Calculated properties

| crystal | symmetry | case | theory | remark | result |
|---|---|---|---|---|---|
| cubic ZrC | Fm-3m | dissolved Cd, chemical-potential range limited by precipitation of the pure elements or by vacancies forming spontaneously, without other compounds as competing phases | r2SCAN | this method missed its lab check | equilibrium activation energy Q for diffusion via C vacancies in the Zr-rich limit, measured from its lowest-energy site 3.27 eV; C-rich equilibrium activation enthalpy of diffusion via V_C, with its most stable site as the zero of energy 4.73 eV |
| monolayer MgCl2 on monolayer PtS2 in antiparallel AbC BaC stacking | - | atomic planes listed from the bottom, A/B/C for anions, layers strained to share one in-plane unit cell | r2SCAN+rVV10 | not checked against measurements | highest valence-band energy minus the top-side vacuum energy, at 0.25 of the way from the Γ point to the K point -6.522 eV; projected weight of the highest-energy valence band state on layer 1 from the bottom 98 %; projected weight of the highest-energy valence band state on layer 2 from the bottom 2 %; conduction band edge position Ec relative to the upper vacuum level, at 0.46 of the way from the zone center to M -4.528 eV; share of the CBM partial charge density in layer 1 from the bottom 99 %; share of the CBM partial charge density in layer 2 from the bottom 1 % |
| β-Ga2O3 | C2/m | Li on Ga's site next to N on O's site, charge +2, spin 1/2, on the Ga site with 4 O at a mean 1.84 Å and the O site with 3 Ga at a mean 1.87 Å, about C1 symmetry, nucleus: Li with 4 O at 1.73 to 2.12 Å, 1 N at 2.15 Å and 1 Ga at 2.42 Å, part of the defect, 2.15 Å from the atom with the most spin | DD-PBE0 on HSE06 geometries | - | contact hyperfine coupling to the lithium-7 nucleus -6.40 MHz; dipolar HFCC A_dip of ⁷Li (A∥ = A_iso + 2A_dip) 2.30 MHz; CQ(⁷Li) 0.25 MHz; spin-up minus spin-down electron count in the atom's Voronoi cell 0.017 electrons |
| zinc-blende ZnS(110), with one H2S for each top Zn, a third of them split into SH and H | - | Cl atom (in Cl4Hf; bonded to Hf; Cl-Hf 2.37 Å) of reacted HfCl4 (turned into Cl4H2HfS (with H2S from the slab, on S and Zn)), coverage 0.82 per nm² | r2SCAN on r2SCAN+rVV10 geometries | the surface is metastable, as it has a lower form; other products may be lower | Q_Bader of Cl (ground state) -0.64 e; net Bader charge of the core-ionized chlorine atom, core-hole charge included 0.05 e; ΔN_Bader of the adsorbate (core-hole state minus ground state, overestimates charge transfer) 0.18 |